DFT results

[hybrid DFT (HSE06)] PdAg (Pmmn): density of states within about 0.2 eV of the Fermi level = 0.246 states/eV per atom, mean Fermi velocity = 8.896 10⁵ m/s, shear modulus (Hill average) = 44.65 GPa, Young's modulus (Hill average) = 119.6 GPa, Poisson's ratio (Hill average) = 0.339, longitudinal speed of sound in a polycrystal = 4.087 km/s